DFT results

amorphous InGaZnO4 of low density (5.24 g/cm³), In atom (bonded to 5 O; 3.76 Å from the defect) at an O vacancy holding one H (charge -1; as H on metal; the missing O was bonded to 1 Ga and 2 Zn; nearest metals Zn at 1.6 Å, Ga at 1.7 Å, Zn at 2.1 Å, Zn at 2.8 Å and Zn at 3.7 Å) by r²SCAN (remark: not checked against measurements; a learned potential made the glass; it may ionize in a larger cell; metals trap two of the electrons, and in HSE06 such forms are almost never as stable as charge +1; without the cell's charged background, about 0.2 eV higher per unit of positive charge; with the core hole its sign may differ) => In 1s BE shift (initial state only) vs. mean In BE of the defect-free film -0.18 eV, change in the atom's initial-state In 1s binding energy on introducing the defect -0.07 eV
non-crystalline In–Ga–Zn oxide with [In]:[Ga]:[Zn] = 4:2:3, In atom (bonded to 6 O; 3.57 Å from the defect) at interstitial H (charge -1; as H on metal; nearest metals In at 1.8 Å, Zn at 2.3 Å, In at 2.8 Å, Zn at 3.0 Å and Zn at 3.1 Å) by r²SCAN (remark: not checked against measurements; a learned potential made the glass; usually not the lowest form at this charge; without the cell's charged background, about 0.2 eV higher per unit of positive charge; with the core hole its sign may differ) => In 1s BE shift (initial state only) vs. mean In BE of the defect-free film -0.48 eV, change in the atom's initial-state In 1s binding energy on introducing the defect -0.20 eV